Neutral Ar in an interstitial position (Ar_i) in Sr2Rh5Zn5 (Pmmm) (24-site supercell) was studied in r2SCAN, where its density of electronic states g(E) within roughly 0.4 eV on either side of the Fermi level equals 0.551 states/eV per atom.
Within HSE06, the (110) facet of ordered Cd0.5Hg0.5Te (I-42d) (slab thickness = 13.8 Å) is found to have an IP of 5.51 eV.